Simulation summary

Crystal; Symmetry; Case; Theory; Remark; Result
ZnInGaO4; R3m; Nb incorporated on the In sublattice; DD-RSH-CAM; -; "0–0 transition energy for hole capture starting from charge state +1 3.79 eV; dFC (hole capture, initial charge state +1) 1.11 eV; ⟨ħω⟩ (h⁺ capture, initial q = +1) 73 meV; HR factor S, lower limit (h⁺ capture, charge state +1) 15.1; classical hole capture barrier (q = +1) 1.62 eV; emission maximum assuming radiative hole capture by a center of charge +1 2.68 eV"
non-crystalline In–Ga–Zn oxide with [In]:[Ga]:[Zn] = 3:1:2; -; "O vacancy (charge +1; the missing O was bonded to 3 In and 1 Ga; nearest metals In at 2.0 Å, In at 2.2 Å, In at 2.3 Å, Ga at 2.9 Å and Zn at 3.2 Å)"; HSE06 on r2SCAN geometries; "not checked against measurements; a learned potential made the glass; this form is never the stable one in HSE06"; "rms EPR linewidth ΔB_rms (whole pattern, In, Ga and H hyperfine structure) 299.4 mT; rms width of the whole ESR spectrum from In, Ga and H hyperfine coupling with the dominant nucleus omitted 107.9 mT; normalized participation ratio of the spin density (~170-atom cell) 0.051"
bare Cu(111); -; "reaction Hf(OtBu)4 → C16H35HfO4* + H* (by C-H scission; Hf(OtBu)4 = tetrakis(tert-butoxo)hafnium) at a full inhibitor layer of butanethiol (bound by BuSH → C4H9S* + ½ H2; 6.1 per nm²), less one molecule per cell,, 1.48 nm² cell"; rev-vdW-DF2//r2SCAN+rVV10; "not checked against measurements; a surface atom is drawn up, over an unknown barrier; an unconfirmed saddle"; "transition-state level, with the zero of energy at the separated reactants 1.97 eV; ETS − EIS, with the adsorbed state as initial state (IS) 2.71 eV; ΔETS, inhibited minus uninhibited surface, each at its best site 1.50 eV"
the reaction dmbd* → CH3C(CH2)C(CH2)CH2* + H* on Al-terminated RuAl(100); -; dmbd: 2,3-dimethylbutadiene; rev-vdW-DF2; this method missed its lab check; "energy barrier for the surface reaction from the adsorbed initial state 1.35 eV; energy of the activated complex relative to the reactant in the gas phase -0.65 eV"